DFT results

SiC (No. 8), B dopant on a C site (B_C) (site 3 of 7), 7.14% B doping by DFT (PBEsol) => density of states within about 0.4 eV of the Fermi level 0.055 states/eV per atom
CuAl7 (No. 1) by r²SCAN+D4 => density of states within about 0.4 eV of the Fermi level 0.330 states/eV per atom